amorphous In-Ga-Zn oxide (In:Ga:Zn = 2:3:1), O atom (bonded to 2 In, 1 Ga and 1 Zn; 3.35 Å from the defect) at interstitial H (charge +1; as a hydroxyl; nearest metals Zn at 2.5 Å, In at 2.7 Å, Zn at 2.7 Å, In at 2.8 Å and Ga at 3.1 Å)
functional: r²SCAN
remark: not checked against measurements; a learned potential made the glass; includes a lasting rearrangement of the glass; without the cell's charged background, about 0.2 eV higher per unit of positive charge; with the core hole its sign may differ
O 1s BE shift (initial state only) vs. mean O BE of the defect-free film: -0.22 eV
O 1s BE shift (initial state only, same atom, defective minus pristine): 0.33 eV

NiSi2 (space group Fm-3m), Rh solute, rich limits set by the pure elements or spontaneous vacancies, ignoring other compounds
functional: RPBE on r2SCAN geometries
remark: the same calculation in r2SCAN missed its lab check; may not be converged with the cell's size; this route is in doubt
equilibrium E_a for Si-vacancy-assisted diffusion from the ground-state site, Ni-rich: 1.64 eV
equilibrium E_a for Si-vacancy-assisted diffusion from the ground-state site, Si-rich: 2.90 eV

cleavage of the Ti–O bond of the titanium silicate cluster model Ti(OH)3-OSi(OH)3 by HF2⁻ in water, 3 further explicit waters, etchant at 1 mol/L, a path on which the metal first binds the new group
functional: ωB97M-V/SMD//B3LYP-D4
remark: this method missed its lab check; the change with temperature is unreliable; the metal has fewer neighbors than in many solids, so may react far more easily than its film; the metal may hold too few waters; ωB97M-V's barriers on metals are below measured ones; forms with a further bridge, which can be much lower, were left out
ΔG‡ at 80 °C (maximum rise in G from the reactants or any prior minimum): 35.7 kJ mol⁻¹
log10 k (Eyring, per bond, k in s⁻¹, 80 °C, 1 M etchant): 7.6

amorphous phase of In-Ga-Zn-O with 1:3:6 cation stoichiometry, O atom (bonded to 2 Ga and 1 Zn; 2.94 Å from the defect) at an O vacancy with one H 2.3 Å away (charge -1; as H on metal; the missing O was bonded to 1 Ga and 3 Zn; the metals nearest to the vacant site are Ga at 1.5 Å, Zn at 1.7 Å, Zn at 1.7 Å, Zn at 2.6 Å and In at 3.4 Å)
functional: LAK on r2SCAN geometries
remark: such values missed their lab check; a learned potential made the glass; metals trap two of the electrons, and in HSE06 such forms are almost never as stable as charge +1
nuclear quadrupole coupling constant C_Q of ¹⁷O: 4.18 MHz

wurtzite AlN (space group P63mc), Zr on Al's site next to a vacancy of Al, charge 0, spin 1, about Cs symmetry, nucleus: Al with 4 N at 1.87 to 1.89 Å, 1.87 Å from the atom with the most spin, mean of 2 alike, the lower in isotropic coupling's size of 2 such
functional: HSE
Voronoi spin population of the atom: 0.001 electrons
s-orbital spin population in the atom's PAW sphere: -0.003 electrons
local p-channel spin population (PAW-sphere projection): -0.005 electrons
d-projected spin magnetization within the atom's PAW sphere: 0.004 electrons

Rh(C2H4)2Cp adsorbed on Rh(211) precovered with 11.2 H per nm², 1.78 nm² cell
functional: RPBE//rev-vdW-DF2
remark: the same calculation in rev-vdW-DF2 missed its lab check on clean surfaces
formation energy (against Rh(C2H4)2Cp(g)): 0.72 eV
shift in adsorption energy vs. the clean surface (positive if weaker): 0.99 eV

gaseous YFCl2, name: dichlorofluoroyttrium
functional: G0W0@ωB97X-D3(BJ)//ωB97X-D3(BJ)
remark: not checked against measurements
binding energy of occupied level 7 counted down from the HOMO, degenerate levels counted once: 32.9 eV
binding energy of occupied level 8 counted down from the HOMO, degenerate levels counted once: 34.3 eV
binding energy of occupied level 9 counted down from the HOMO, degenerate levels counted once: 36.6 eV

CH adsorbed on CH3C-precovered Ir(111) with 5.8 CH3C per nm², 1.03 nm² cell
functional: rev-vdW-DF2
q_Bader(ads): -0.34 e
change in work function due to adsorption: -0.11 eV
highest harmonic wavenumber of the adsorbate: 2992 cm-1

reaction Al(EtCp)* → Al* + (EtCp)* on Al/Ru-terminated RuAl(110)
functional: RPBE//rev-vdW-DF2
remark: this method puts whole depositions too far uphill
ΔE of reaction with adsorbates at infinite separation: 0.41 eV

the gas-phase ion-pair formation e⁻ + TeMePh → TeMe⁻ + Ph⁺ + e⁻
functional: B2GP-PLYP-D3(BJ)//ωB97X-D3(BJ)
remark: not checked against measurements
reaction threshold energy from thermochemistry at 0 K: 9.30 eV

amorphous In-Ga-Zn oxide (In:Ga:Zn = 1:1:4), O atom (bonded to 1 Ga and 3 Zn; 3.65 Å from the defect) at interstitial H (charge +1; as a hydroxyl; nearest metals Zn at 2.3 Å, Ga at 2.4 Å, Zn at 2.5 Å, Ga at 2.6 Å and Zn at 3.1 Å)
functional: LAK on r2SCAN geometries
remark: such values missed their lab check; a learned potential made the glass; includes a lasting rearrangement of the glass
nuclear quadrupole coupling constant C_Q of ¹⁷O: -2.09 MHz

the aqueous equilibrium [Pb(C2H7NO)(H2O)3]²⁺ ⇌ [Pb(C2H7NO)(OH)(H2O)]⁺ + H2O + H⁺, ligand, in any protonation state: ethanolamine
functional: ωB97M-V/SMD//B3LYP-D4 with 12 explicit outer waters
remark: this method missed its lab check; the method's mean absolute error on like measurements is 1.6 log units; a structure keeps a stray imaginary mode
negative base-10 logarithm of the acid dissociation constant at 25 °C: 7.0
standard Gibbs energy of reaction (Δ_rG°) at 25 °C: 39.8 kJ mol⁻¹